monoclinic zirconium(IV) oxide [P21/c], Tc(Zr) defect, total magnetization (μB): 2 for q = -3, 1 for q = -4, metastable minimum for q = -3
functional: HSE06
remark: one charge is never the lowest (negative U); the carrier changes its orbital on the way; one vibration describes it poorly; from an extrapolated curve; such barriers missed their lab check, and real ones can be far lower
classical activation energy for electron capture at charge -3, from the CC diagram: 0.47 eV

amorphous ternary oxide containing indium and gallium in a mole ratio of 1 to 2, O atom (of a hydroxyl; neighbours Ga at 1.90 Å (which has 3 O), Ga at 1.94 Å (5 O); H at 0.973 Å; 0.97 Å from the defect) at interstitial H (charge -1; as a hydroxyl; nearest metals Ga at 2.5 Å, Ga at 2.6 Å, In at 2.8 Å, In at 3.0 Å and In at 3.1 Å)
functional: LAK on r²SCAN geometries
remark: such values missed their lab check; a learned potential made the glass; metals trap two of the electrons, and in HSE06 such forms are almost never as stable as charge +1; includes a lasting rearrangement of the glass; the sign means little, as η is near 1
NQCC C_Q for ¹⁷O: -7.07 MHz
asymmetry parameter of the nuclear quadrupole interaction: 0.93